Cd2AuZr (P4/mmm, #123) was studied in OFR2, where its ΔHf equals -0.21 eV per atom.